Pd$_3$Te$_2$Se$_2$ (C2/m, #12) | r²SCAN | electric field gradient (EFG) V$_{zz}$ at tellurium nuclei 4.61 ×10²¹ V/m² | EFG asymmetry parameter η at the Te site 0.74 | electric field gradient (EFG) V$_{zz}$ at selenium nuclei 4.18 ×10²¹ V/m² | EFG asymmetry parameter η at the Se site 0.70
K$_3$HF$_2$ (Immm, #71) | r²SCAN | 3p orbital population per K atom (occupied states) 6.0 | K 3p-band center vs. VBM (occupied states) -12.69 eV | 1s orbital population per H atom (occupied states) 1.6 | H 1s-band center vs. VBM (occupied states) -0.40 eV | 2p orbital population per F atom (occupied states) 5.8 | F 2p-band center vs. VBM (occupied states) -3.20 eV